{"compound": "HF attack on a HfF3-OHf(OH)3 cluster representing HfO2 with Hf–O bond rupture in aqueous medium", "system": "explicit solvation by 3 further H2O, 1 mol dm⁻³ etchant, mechanism in which the metal first coordinates the new ligand", "method": "PBE0-D3(BJ)/SMD//B3LYP-D4", "remark": "this method missed its lab check; includes the metal's uptake of water; the metal may hold too few waters; forms with a further bridge, which can be much lower, were left out", "reactant-complex free energy at 25 °C, referenced to the free reactants [kJ mol⁻¹]": -88.2, "Gibbs energy of activation for TS1 measured from the separated reactants (Hf-F formation and H transfer, 25 °C) [kJ mol⁻¹]": -60.0, "ΔG of the intermediate vs. separated reactants (bond intact, new ligand other than H2O on the metal, 25 °C) [kJ mol⁻¹]": -141.1, "Gibbs free energy of TS2 (Hf–O bond cleavage) relative to the separated reactants at 25 °C [kJ mol⁻¹]": -82.8, "Gibbs free energy of the product complex relative to the separated reactants at 25 °C [kJ mol⁻¹]": -107.4}
{"compound": "hydroxylated α-Al2O3(0001) surface with 15.3 bridging OH groups per nm²", "system": "Al atom (bonded to 3 Cl, and to 3 O of the surface) of intact adsorbed Al2Cl6, adsorbed at a surface density of 0.73 × 10¹⁴ per cm²", "method": "r²SCAN ΔSCF on r²SCAN+rVV10 geometries", "remark": "its lab check passed, but had no case like this; partly dissociated, with a bond stretched by over 18%; its calibration, in a metal, may not carry over", "Al 2p3/2 BE (vs. E_vac of the adsorbate-free surface, one-point calibration to experiment) [eV]": 79.09}
{"compound": "SnS2", "space_group": "P-3m1", "system": "1T polytype, shearing of (0001) planes in the [2-1-10] direction, other stresses allowed to relax", "method": "r²SCAN+rVV10", "remark": "the indices depend on the axes' setting, which may be turned 180° about c from the usual one", "gap between the layers (at 7.8% shear strain) [Å]": 3.097, "gap between the layers (at 8.8% shear strain) [Å]": 3.112, "gap between the layers (at 10.5% shear strain) [Å]": 3.136}
{"compound": "reaction Ru(Cp)* → Ru(cyclo[CCHCHCHCH])* + H* on Al/Ru-terminated RuAl(110)", "method": "harmonic transition-state theory on rev-vdW-DF2", "remark": "this method missed its lab check on barriers; an adsorbate's ring lies on the surface, and has nearly left its metal", "log₁₀(k_−1/s⁻¹), reverse step, per site with θ = 1 for each reacting adsorbate, T = 300 °C": 3.8}